## Cd2SeS in P3m1
r²SCAN+rVV10 results
V/N: 26.7 Å³ per atom

## MgSn2O3 in Pnma
r²SCAN results
modulus of rigidity: 34 GPa
modulus of elasticity: 84 GPa

## Cu2ZnSiTe2S2 in C2, Ni_Si
r²SCAN, against HSE06's band edges results
EC − ED: 1.38 eV
acceptor transition level relative to the valence band maximum: 0.40 eV
deepest defect energy level (above the VBM or below the CBM, whichever is closer): 0.60 eV
defect emission peak energy: 1.08 eV
classical capture barrier: 2.84 eV

## Pt7Sn in Fm-3m
the RPA on formation and cohesion (on r²SCAN's orbitals) results
remark: from white Sn
RPA-calculated E_form: -0.22 eV per atom

## TiNi6Zn5 in P2/m
r²SCAN results
heat of formation: -0.30 eV per atom

## bcc V
GGA-PBEsol results
magnetic moment: 0.00 μB/atom

## Li3CaAg2 in C2/m
r²SCAN results
B0: 30 GPa

## CaB2C6(010) in Fmm2
r²SCAN+rVV10 results
vacuum work function: 2.55 eV

## Mg2Si(111) in Fm-3m
r²SCAN results
E_surf: 0.67 J m⁻²

## Nb3B4 in Immm
r²SCAN results
modulus of rigidity: 214 GPa
modulus of elasticity: 513 GPa

## DyCr4Al8 in I4/mmm
r²SCAN results
B0: 98 GPa

## MgSc2Te4 in C2/m
r²SCAN+rVV10 results
ρ_calc: 5.14 g/cm³
cohesive energy: 4.20 eV per atom

## BaPtIn2 in Cmcm
r²SCAN results
magnetic moment: 0.00 μB/atom

## SnBrCl in Pnma
r²SCAN results
modulus of rigidity: 8 GPa
modulus of elasticity: 19 GPa

## Ca7MgZr12O32 in Cm, no spin
r²SCAN results
ρ_calc: 4.32 g/cm³
cohesive energy: 6.91 eV per atom

## grattarolaite (Fe3O3(PO4))
r²SCAN+U results
modulus of rigidity: 54 GPa
modulus of elasticity: 145 GPa

## Y3Ni7Ge4 in Immm
r²SCAN results
weighted surface energy of the Wulff shape: 1.437 J m⁻²
area fraction of the dominant facet family in the Wulff shape: 22 %
degree of flatness of the equilibrium particle shape: 1.06
elongation of the Wulff shape: 1.16
sphericity of the Wulff shape: 0.94
E_form (5 nm NP): -0.383 eV per atom

## Ca3FeRhO6 in R-3c
r²SCAN results
ρ_calc: 4.79 g/cm³
energy relative to competing phases: 15 meV/atom
cohesive energy: 5.42 eV per atom

## Ti5CN4 in R-3m
r²SCAN results
theoretical band-gap energy: 0.00 eV

## Ba2B10O17 in P-1
r²SCAN results
heat of formation: -2.77 eV per atom

## YZr5N6 in C2/m
r²SCAN+rVV10 results
elongation of the Wulff shape: 1
degree of flatness of the equilibrium particle shape: 1
area fraction of the dominant facet family in the Wulff shape: 65 %
weighted surface energy of the Wulff shape: 1.78 J m⁻²
E_form (5 nm NP): -1.817 eV per atom
sphericity of the Wulff shape: 0.81

## CaSb2Te4 in R-3m
HSE results
heat of formation: -0.57 eV per atom

## Ca12PdV7O32 in P1
r²SCAN results
remark: the magnetic order is undecided
magnetic moment: 0.02 μB/atom

## Ga2SbP in I-42d
r²SCAN+rVV10 results
heat of formation: -0.32 eV per atom

## ordered Mg0.2Zn0.8Te(11-20) in P3m1
r²SCAN results
E_surf: 0.28 J m⁻²

## GdHBrF in R-3m
r²SCAN+rVV10 results
modulus of rigidity: 24 GPa
modulus of elasticity: 60 GPa

## Y3GeN2 in P63/mmc
r²SCAN results
modulus of rigidity: 82 GPa
modulus of elasticity: 202 GPa

## KLi2PTe4 in I-42m
r²SCAN+rVV10 results
magnetic moment: 0.00 μB/atom

## CuIn3As2Se2 in P-4m2, face: (1 1 4)
r²SCAN+rVV10 results
area fraction of {114} facets in the Wulff shape: 32 %

## NiTeO4 in P21/c, (11-1) surface
r²SCAN results
remark: with the H2O and NH3 split
E_ads(H2O) − E_ads(NH3) on a metal or metalloid ion: -0.19 eV

## Ga5As3Te3(010) in Cm, slab: large
the study of adsorption in HSE06 (starting from r²SCAN's structures) results
CO adsorption energy (HSE06): -0.15 eV

## La4N3 in R-3m
rev-vdW-DF2 results
V/N: 21.6 Å³ per atom